optPBE-vdW gives a slab model of the (10-10) surface of intermetallic Au5Ag (thickness ≈ 9 Å, indexed as {11-20} in the underlying hexagonal cell) a work function of 5.2 eV. optPBE-vdW gives the (10-10) surface of Co2Pd (P-62m) (15.5 Å film) a work function of 4.8 eV. GGA-PBEsol gives a slab model of the (110) surface of intermetallic WRu3Al2 (approximately 8 Å thick, {110} in cubic notation, with nickel replacing the outermost aluminum) a work function of 5.0 eV. EV93 predicts that the (110) intermetallic ScAuCuGa surface (F-43m) (d_slab = 4.5 Å) has a work function of 3.4 eV. HSE gives the (10-11) surface of Y4Pd2Ag (R-3m) (4.2 Å film) a work function of 2.5 eV. rVV10 gives a freestanding sheet of lutetium lead chloride (Lu2PbCl2) (R-3m) (2L) a work function of 3.5 eV. PBEsol+SOC predicts that the (100) facet of scandium iron carbide (ScFeC2) (P4/nmm) (d_slab = 6.6 Å) has a work function of 3.8 eV. r²SCAN+SOC gives the (110) intermetallic TiPdZn2 surface (F-43m) (d_slab = 6.5 Å) a work function of 4.3 eV. GGA-PBEsol predicts that a slab model of the (001) surface of intermetallic MoIrAl (thickness ≈ 11 Å, indexed as {10-10} in the underlying hexagonal cell) has a work function of 5.0 eV. EV93 gives a (110) film of Sr2CaMg3 (about 9 Å thick (on the ordered crystal's own axes)) a work function of 2.7 eV. GGA-PBEsol gives a slab model of the (110) surface of intermetallic MgRuGa (about 14 Å thick, with indium in place of the outermost gallium) a work function of 4.3 eV. r²SCAN predicts that a slab model of the (110) surface of intermetallic Ba2Pt3 (about 7 Å thick, with nickel in place of the outermost platinum) has a work function of 2.8 eV. r²SCAN+SOC gives the (001) intermetallic ZrGa2Al3 surface (C2/c) (d_slab = 7.8 Å) a work function of 4.2 eV. optB88-vdW gives the (110) intermetallic Ta5W3 surface (P4/mmm) (d_slab = 4.6 Å) a work function of 4.3 eV. r²SCAN+rVV10 gives As substituting for S (next to 1 Mn and 2 Nb) in a sheet of NbMn2S6 (1 in 18) a work function of 5.5 eV. MS-PBEl gives the (10-10) facet of magnesium palladium aluminum germanide (Mg3PdAl3Ge2) (P-62m) (d_slab = 11.7 Å) a work function of 3.7 eV. HSE gives the (001) intermetallic ZrInSn surface (Cmcm) (d_slab = 6.2 Å) a work function of 4.0 eV. r²SCAN+rVV10 predicts that a sheet of Ti2ZrMoSe8 (C2/m) (2 layers) has a work function of 5.6 eV. HSE predicts that the (100) CuSrAsF surface (P4/nmm) (d_slab = 10.2 Å) has a work function of 3.6 eV. r²SCAN gives the (100) facet of silver copper antimonide (AgCuSb) (I4/mmm) (d_slab = 4.2 Å) a work function of 4.2 eV. GGA-PBEsol predicts that the (110) intermetallic ScHfIr2 surface (P4/mmm) (d_slab = 11.0 Å) has a work function of 4.3 eV. r²SCAN predicts that the (110) Nb2Hf3C3N2 surface (I4/mmm) (d_slab = 9.0 Å) has a work function of 2.9 eV. HSE predicts that the (010) intermetallic Ti2TaMo6 surface (C2/m) (d_slab = 6.6 Å) has a work function of 4.8 eV. GGA-PBEsol gives the (11-20) SnZr4C2Se surface (P-6m2) (d_slab = 5.1 Å) a work function of 3.5 eV.